DFT results

Sb₂S₂Te, nanosheet, bilayer, 0° twist, S atop Sb by TASK => E_vac − E_VBM 6.0 eV
SnAt₂, nanosheet, bilayer, 0° twist, At atop Sn by rVV10 => E_vac − E_VBM 5.5 eV
Po3Bi2, sheet, two layers, turned 180°, Po over a deeper Po by rev-vdW-DF2 (remark: doubtful) => E_vac − E_VBM 4.9 eV
PbAt₂, nanosheet, parallel-stacked bilayer with At directly above non-interfacial At by r2SCAN+rVV10+SOC => E_vac − E_VBM 5.2 eV